Calculated properties

- orthorhombic ordered Zr$_{0.5}$Ti$_{0.5}$Si (Pmn2$_1$), Ta$_{Ti}$, doped with 12.5% tantalum: r²SCAN length of lattice vector a 3.716 angstrom, lattice parameter b 6.753 angstrom, unit-cell edge length c 5.174 angstrom, ⟨d⟩ from the doped site to its 7 NNs 2.666 angstrom, change in cell volume per atom 0.026 %
- InGaSSe (P-6m2), Hg substituting for In, 1 in 8: PBE+D3(BJ) length of lattice vector a 3.802 angstrom, unit-cell edge length c 15.99 angstrom, ⟨d⟩ from the doped site to its 4 NNs 2.706 angstrom, change in cell volume per atom -1.134 %